DFT (r2SCAN) gives strontium replacing europium (Sr_{Eu}) in hexagonal EuAu5 in P6/mmm, no. 191 (substitution level 1/6) (remark: doubtful: it includes the strain energy of another functional's geometry) a substitution energy of 0.0 eV.
DFT (r2SCAN) predicts that tetragonal WInO4 in I4_1/a, no. 88 has a density of states within about 0.4 eV of the Fermi level of 0.386 states/eV per atom.
DD-r2SCANH predicts that copper replacing nickel (Cu_{Ni}) in CdI2-type NiO2 (substitution level 1/9) has a theoretical gap between filled and empty levels of 0.000 eV, a net spin moment of the cell of 1 μB and a largest spin moment on one atom of 0.675 μB.
HISS gives the orthorhombic Zr2AuC(100) surface in Cmcm, no. 63 (film thickness 6.5 Å) (remark: doubtful: it includes the strain energy of another functional's geometry) a surface energy of 2.3 J/m².